Calculated properties

r2SCAN+rVV10 predicts that NEt3 adsorbed on bare Ru(0001) (adsorbed as the whole molecule, 0.99 per square nanometre) has a d_min(N_ads-Ru_surf) of 2.38 Å, a d_min(H_ads-Ru_surf) of 2.04 Å, a largest adsorption-induced change in C-N bond length of 0.032 Å, a largest adsorption-induced change in C-H bond length of 0.024 Å and a largest change in C-C bond length on adsorption of -0.010 Å.